Calculated properties

RPBE predicts that substitutional As on Si sites at the (114)[1-10] symmetric tilt grain boundary of C11b-MoSi$_{2}$ (1 solute atom per 0.81 nm²) (remark: not checked against measurements) has a segregation energy from a substitutional site in bulk MoSi2 (negative if bound) (most stable site) of -0.52 eV.

r²SCAN predicts that Si substituting for Mo at the coincidence interface of tetragonal MoSi2(110) with β-Si3N4(0001) (one antisite atom per 0.53 nm², matched at 3:1 surface cells, rotated by 29.9°, Si3N4 strained by 3.1% and 2.8%) (remark: not checked against measurements; an idealized interface, with no sites tried inside the Si3N4; the two sides sheared, so it depends on the coverage) has a segregation energy from a substitutional site in bulk MoSi2 (negative if bound) (most stable site) of -4.84 eV.

r²SCAN predicts that B substituting for Si at the coincidence interface of tetragonal MoSi2(110) with Si-terminated 3C-SiC(111) (substituting for Si 0.8 Å from the interface plane, one solute atom per 0.71 nm², matched at 4:9 surface cells, rotated by 0.1°, SiC strained by -2% and -2.3%) (remark: not checked against measurements; an idealized interface, with no sites tried inside the SiC) has a segregation energy from a substitutional site in bulk MoSi2 (negative if bound) of 0.04 eV.

GGA-PBEsol predicts that Mo on the Si site at the coincidence interface between tetragonal MoSi$_{2}$(110) and Ta-terminated TaN(0001) in the WC structure (1 antisite/0.71 nm², 4:9 surface-cell match, twist angle 0.1°, strain in TaN of 2.8% and 2.5%) (remark: not checked against measurements; an idealized interface, with no sites tried inside the TaN) has a segregation energy from a substitutional site in bulk MoSi2 (negative if bound) (most stable site) of -2.89 eV.

r²SCAN gives Al substituting for Si at the coincidence interface of tetragonal MoSi2(110) with Ti-terminated TiN(111) (one solute atom per 0.71 nm², matched at 4:9 surface cells, rotated by 0.1°, TiN strained by 0.9% and 0.6%) (remark: not checked against measurements; an idealized interface, with no sites tried inside the TiN) a segregation energy from a substitutional site in bulk MoSi2 (negative if bound) (most stable site) of -0.02 eV.